- hexagonal Zr$_{3}$Nb$_{2}$Si$_{3}$ (zirconium niobium silicide) in P6$_{3}$/mcm, #193: r2SCAN meta-GGA phonon-limited resistivity at 300 K along the best direction in r2SCAN, with any correction for spin-orbit coupling 35.86 μΩ cm
- AlB2-type ZrB$_{2}$ in P6/mmm, #191: r2SCAN meta-GGA phonon-limited resistivity at 300 K along the best direction in r2SCAN, with any correction for spin-orbit coupling 4.84 μΩ cm
- Ca2Pd2In in C2/c: r2SCAN meta-GGA phonon-limited resistivity at 300 K along the best direction in r2SCAN, with any correction for spin-orbit coupling 12.28 μΩ cm
- rhombohedral Na-Ag compound Na$_{6}$Ag$_{7}$ in R$\bar{3}$m, #166: r2SCAN meta-GGA phonon-limited resistivity at 300 K along the best direction in r2SCAN, with any correction for spin-orbit coupling 6.19 μΩ cm
- hexagonal TiB$_{2}$: r2SCAN meta-GGA phonon-limited resistivity at 300 K along the best direction in r2SCAN, with any correction for spin-orbit coupling 6.21 μΩ cm
- trigonal NaSc2S3 in P-3m1, No. 164, spin-orbit: if heavy: r2SCAN meta-GGA phonon-limited resistivity at 300 K along the best direction in r2SCAN, with any correction for spin-orbit coupling 39.83 μΩ cm, ratio of the highest to the lowest resistivity by direction in r2SCAN, with any correction for spin-orbit coupling 13.82, phonon-limited resistivity at 77 K by Ziman's formula in r2SCAN, with any correction for spin-orbit coupling 7.23 μΩ cm, rise of the phonon-limited resistivity with temperature at 300 K 0.376 % per K, Drude lifetime of the electrons at 300 K in r2SCAN, with any correction for spin-orbit coupling 8.7 fs, plasma energy in r2SCAN, with any correction for spin-orbit coupling 3.11 eV
- hexagonal Sc$_{4}$InN$_{3}$ (scandium indium nitride) in P6$_{3}$/mmc, #194: r2SCAN meta-GGA phonon-limited resistivity at 300 K along the best direction in r2SCAN, with any correction for spin-orbit coupling 10.68 μΩ cm
- rhombohedral Sc-Pd-Cu compound Sc$_{3}$PdCu$_{8}$ in R$\bar{3}$m, #166, spin-orbit: if heavy: r2SCAN meta-GGA phonon-limited resistivity at 300 K along the best direction in r2SCAN, with any correction for spin-orbit coupling 21.53 μΩ cm, ratio of the highest to the lowest resistivity by direction in r2SCAN, with any correction for spin-orbit coupling 1.61, phonon-limited resistivity at 77 K by Ziman's formula in r2SCAN, with any correction for spin-orbit coupling 4.95 μΩ cm, rise of the phonon-limited resistivity with temperature at 300 K 0.356 % per K, Drude lifetime of the electrons at 300 K in r2SCAN, with any correction for spin-orbit coupling 9.8 fs, plasma energy in r2SCAN, with any correction for spin-orbit coupling 4.17 eV
- trigonal BaSi$_{2}$ in P$\bar{3}$m1, #164: r2SCAN meta-GGA phonon-limited resistivity at 300 K along the best direction in r2SCAN, with any correction for spin-orbit coupling 27.46 μΩ cm
- tetragonal Rh-Zn compound RhZn$_{4}$ in I4/m, #87: r2SCAN meta-GGA phonon-limited resistivity at 300 K along the best direction in r2SCAN, with any correction for spin-orbit coupling 16.07 μΩ cm
- rhombohedral PdAl$_{4}$Si (palladium aluminum silicide) in R$\bar{3}$m, #166: r2SCAN meta-GGA phonon-limited resistivity at 300 K along the best direction in r2SCAN, with any correction for spin-orbit coupling 11.65 μΩ cm
- monoclinic ScZr$_{4}$N (scandium zirconium nitride) in C2/c, #15: r2SCAN meta-GGA phonon-limited resistivity at 300 K along the best direction in r2SCAN, with any correction for spin-orbit coupling 113.13 μΩ cm
- Ti2AlN in P63/mmc, spin-orbit: if heavy: r2SCAN meta-GGA phonon-limited resistivity at 300 K along the best direction in r2SCAN, with any correction for spin-orbit coupling 15.90 μΩ cm, ratio of the highest to the lowest resistivity by direction in r2SCAN, with any correction for spin-orbit coupling 1.51, phonon-limited resistivity at 77 K by Ziman's formula 0.95 μΩ cm, rise of the phonon-limited resistivity with temperature at 300 K in r2SCAN, with any correction for spin-orbit coupling 0.456 % per K, Drude lifetime of the electrons at 300 K in r2SCAN, with any correction for spin-orbit coupling 17.6 fs, plasma energy in r2SCAN, with any correction for spin-orbit coupling 3.94 eV
- ZrNb5C6 in C2/m: r2SCAN meta-GGA phonon-limited resistivity at 300 K along the best direction in r2SCAN, with any correction for spin-orbit coupling 26.85 μΩ cm
- NbNi2Al5 in I4/mmm: r2SCAN meta-GGA phonon-limited resistivity at 300 K along the best direction in r2SCAN, with any correction for spin-orbit coupling 13.53 μΩ cm
- MgZr3 in Cmcm: r2SCAN meta-GGA phonon-limited resistivity at 300 K along the best direction in r2SCAN, with any correction for spin-orbit coupling 101.27 μΩ cm